Calculated properties

1. monoclinic HfO2 (P21/c), C on O's site next to Ta on Hf's site, charge 0, spin 1/2, on the O site with 4 Hf at a mean 2.20 Å, about C1 symmetry, nucleus: Ta with 6 O at 1.96 to 2.26 Å and 1 C at 2.03 Å, part of the defect, 2.03 Å from the atom with the most spin: HSE (remark: transition-metal guests' couplings missed their lab check; this charge is never the stable one; the PAW potential made test molecules' isotropic parts too large; the isotropic part lacks core polarization; in a test radical the isotropic part was over 25% off the all-electron value) tantalum-181 hyperfine A-tensor principal value closest to zero -58.5 MHz, tantalum-181 hyperfine A-tensor principal value of intermediate magnitude -67.9 MHz, ¹⁸¹Ta hyperfine tensor principal value of largest magnitude -72.2 MHz
2. aqueous [Ru(C3H4N2)2(H2O)4]²⁺, octahedral, singlet, ligand bound by 2 ring N, protonated at ring N ×2; ligand, in any protonation state: imidazole: B3LYP-D4/C-PCM with no outer waters bond length d(Ru–N) to the ligand's ring donor atom 2.035 Å, r_min(Ru–O_water) 2.140 Å, largest Ru–Ow bond distance 2.192 Å
3. SiC (P63mc), Ta on Si's site at the Si core of the Frank partial of vacancy type, 4H polytype, Burgers vector 1/4[0001], line along ⟨11-20⟩, fault plane (0001), lowest core structure found, one defect per 12.3 Å of line: HSE06 on r2SCAN geometries (remark: not checked against measurements) equilibrium charge state q at the dislocation core for EF = E_VBM + Eg/2 1 e, most stable charge state in the bulk with the Fermi level at mid-gap 1 e, Fermi level above the bulk VBM at which the defect at the core changes between charge states +1 and 0 1.96 eV, Fermi level above the bulk VBM at which the defect at the core changes between charge states 0 and -1 2.03 eV, charge transition level ε(+1/0) in the bulk, relative to the VBM 2.51 eV, charge transition level ε(0/-1) in the bulk, relative to the VBM 3.13 eV
4. amorphous InGaO_x (In/Ga = 2/1), In atom (bonded to 5 O and 1 H; to 6 O without the defect; 2.16 Å from the defect) at an O vacancy holding one H (charge +1; as H on metal; the missing O was bonded to 2 In and 2 Ga; nearest metals Ga at 2.0 Å, In at 2.0 Å, In at 2.2 Å, Ga at 2.5 Å and Ga at 3.7 Å): HSE06 on r2SCAN geometries (remark: such values missed their lab check, which had only other elements; a learned potential made the glass) ¹¹⁵In quadrupole coupling C_Q (eQV_zz/h) -197 MHz
5. SiH3Cl(ads) → SiH3(ads) + Cl(ads) on CoSi2(111) (Si termination, Co precoverage 5.4 nm⁻²), 1.12 nm² cell: r2SCAN+rVV10//rev-vdW-DF2 (remark: the same calculation in rev-vdW-DF2 missed its lab check on clean surfaces' barriers; the barrier may be too low, as DFT didn't follow the whole path; it binds differently on the clean surface) ΔΔE_TS (covered − clean, each vs. gas phase) -2.49 eV
6. hydroxylated rutile SnO2(110) with 4.7 on-top OH and 4.7 bridging OH per square nanometre, reaction O-H* + SnH4 → O-SnH3* + H2 (first ligand exchange), 1.29 nm² cell: RPBE//r2SCAN+rVV10 (remark: r2SCAN+rVV10 missed its lab check on barriers; sensitive to the slab's thickness) barrier height referenced to the adsorbed state 1.11 eV, apparent barrier referenced to separated reactants 1.30 eV, reverse reaction barrier relative to the adsorbed product state 1.07 eV, effective energy barrier including the desorption step (largest climb from any state to any later state) 1.30 eV
7. rutile (TiO2), pair made of magnesium substituting for titanium and an oxygen monovacancy, charge -1, spin 1/2, about C1 symmetry, nucleus: Ti with 6 O at 1.88 to 2.02 Å, 2.93 Å from the atom with the most spin: HSE (remark: hardly checked against measurements for such a metal; the orbital term is left out, and may be large) A_dip(⁴⁷Ti) (A∥ = A_iso + 2A_dip) -0.71 MHz
8. surface obtained by adding 6.1 I atoms per nm² to bare Cu(111), recoil ejection of CuI from the surface, kick along the outward normal to the group CuI as a whole with ligands that it shared with its neighbours, which has 9 Cu-Cu and 2 I-Cu bonds to the surface and whose Cu lies 2.22 Å below the highest atom, 0.66 nm² cell at 0 K, one trajectory after a recoil of 5.973 eV: r2SCAN molecular dynamics normal component of the CuI kinetic energy after 187.26 fs 1.92 eV, normal component of the CuI kinetic energy after 229.11 fs 1.62 eV, normal component of the CuI kinetic energy after 264.98 fs 1.38 eV, normal component of the CuI kinetic energy after 312.81 fs 1.02 eV, normal component of the CuI kinetic energy after 366.62 fs 0.62 eV, normal component of the CuI kinetic energy after 438.37 fs 0.30 eV
9. non-crystalline sp² BN, reaction B-N + H2 → B-H + H-N of one molecule with one B-N bond, at one 1.51 Å bond picked for a low transition state and for a low product, with the attacked B bonded to 3 N, and the leaving N to 3 B at angles of 105° and 135° to the bond: PBE0-D3(BJ) on r2SCAN+rVV10 geometries (remark: barely checked against measurements; the glass is a bond-switching model; probably about 0.2 eV too low, to judge by coupled cluster on molecules) ΔE‡ (relative to the separated gas molecule and glass) 0.97 eV, transition-state energy above the molecule's lowest state beside the bond 0.91 eV
10. wurtzite GaN (P63mc), Cd on Ga's site next to F on N's site, charge -1: r²SCAN (remark: such values missed their lab check) N 1s EB(defective) − EB(pristine) in the initial-state picture for an atom 3.7 Å from the defect centre -0.63 eV
11. second transition state in the aqueous cleavage of the Si-N bond of SiF2-NH in the ring SiF2NH(SiH2NH) (a cluster model of silicon nitride) by water (helped by H3PO4), 3 further explicit waters, etchant at 1 mol/L, associative path; at this point: 3 H transfers: B3LYP-D4/C-PCM interatomic distance r(Si-N) for the bond to the departing group 1.771 Å, imag. freq. (abs. value) 615 cm-1
12. O vacancy near the amorphous SiO2/β-Ga2O3(-201) interface, 6.1 Å into the β-Ga2O3 from interface 1, at a site bonded to 4 Ga, Fermi level at the VBM of β-Ga2O3, against O2 molecules: HSE (remark: one site in one model; not checked against measurements) defect formation energy in charge state +1 2.09 eV, defect formation energy in charge state 0 4.89 eV
13. ZnO, pair made of sodium substituting for zinc and an oxygen monovacancy, net spin 0 μB at charge +1 and 1 μB at charge 0: HISS (remark: one charge is never the lowest (negative U); such values missed their lab check) Franck–Condon energy EFC in final charge state +1, from the ground-state geometry of initial charge state 0 1.37 eV, Huang–Rhys factor S for relaxation in charge state +1 from the geometry of charge state 0 79, effective phonon energy at charge +1, +1/0 configuration coordinate 15 meV, effective phonon energy at charge 0, +1/0 configuration coordinate 17 meV, emission FWHM at 0 K for hole capture in charge state 0 0.44 eV
14. Pca2₁ HfO2 with Sr on 3.12% and W on 3.12% of the cation sites, stress-free, one quasi-random Hf30SrWO64 cell, uniform polarization reversal with the polar and spacer layers swapping roles: r²SCAN (remark: the same calculation in r2SCAN+rVV10 missed its lab check; another path to the same state is lower; real films switch at far lower fields) Ec,int from the path's maximum slope, forward direction 17.7 MV/cm, backward-switching intrinsic Ec, from the steepest gradient of the energy–polarization path 10.0 MV/cm
15. atomic chlorine on the silicon-terminated (112) face of tetragonal MoSi2 precovered with iodine at 5.6 atoms/nm², 1.24 nm² cell: rev-vdW-DF2 (remark: this method missed its lab check on clean surfaces; the surface itself rearranges; the search may have missed a lower arrangement of the layer) chemisorption or physisorption energy (negative if bound) -3.01 eV, coverage-induced change in adsorption energy from the clean surface (positive if weaker) 0.77 eV
16. Zr (P63/mmc), Li on Zr's site: r²SCAN magnetic moment on the Li atom 0 μ_B, V_rel -6.1 Å^3, shortest lithium-zirconium distance 3.16 Å